{"formula": "zirconium silicate", "sg": "I4_1/amd", "case": "vacancy on the O sublattice neighboring a vacancy on the O sublattice, charge +1, spin 1/2, about C2v symmetry, nucleus: Zr with 7 O at 2.05 to 2.25 Å, 3.7 Å from the atom with the most spin, mean of 2 alike", "xc": "PBEsol on HSE06 geometries", "net spin on the atom (in its Voronoi cell) [electrons]": 0.109}